Computed values

## amorphous oxide with a metal composition of In:Ga:Zn = 4:2:3, In atom (bonded to 5 O and 1 H; to 5 O without the defect; 2.05 Å from the defect) at an O vacancy holding one H (charge -1; as H on metal; the missing O was bonded to 3 In and 1 Zn; nearest metals In at 1.9 Å, In at 2.2 Å, In at 2.2 Å, In at 2.4 Å and Zn at 2.9 Å)
DFT (r2SCAN) results
remark: not checked against measurements; a learned potential made the glass; it may ionize in a larger cell; metals trap two of the electrons, and in HSE06 such forms are almost never as stable as charge +1; without the cell's charged background, about 0.2 eV higher per unit of positive charge; with the core hole its sign may differ
initial-state chemical shift of the In 1s binding energy from its mean in the defect-free film: -0.77 eV
In 1s binding energy shift in the initial-state approximation, relative to the same atom without the defect: -0.62 eV